First-principles data

Calculations on the (110) surface plane of B2 CoFe (Pm-3m) (5.9 Å thick layer) with PBEsol yield an E_surf of 2.64 J/m².
With PET-MAD-S 1.6 (machine-learned potential), we obtain for the (111) surface plane of antifluorite Li2Se (3.4 Å thick layer) an E_surf of 0.35 J/m².
Calculations on the (001) surface plane of Fe2Si (I4/mmm) (13.2 Å thick layer) with PBEsol yield an E_surf of 3.16 J/m².
With PBE, we obtain for the (11-20) surface plane of C2CrNb (P-6m2) (8.7 Å thick layer) (remark: doubtful) an E_surf of 2.61 J/m².